Crystal; Symmetry; System; Method; Shear modulus (Hill average) [GPa]; Young's modulus (Hill average) [GPa]; Elastic constant C11 [GPa]; Elastic constant C12 [GPa]; Elastic constant C13 [GPa]; Elastic constant C33 [GPa]
WRu2Zn; P4/mmm; on the lattice of WCo2Zn; PET-OMat-S (machine-learned potential); 92.55; 259.9; 611.7; 298.7; 447.7; 461.5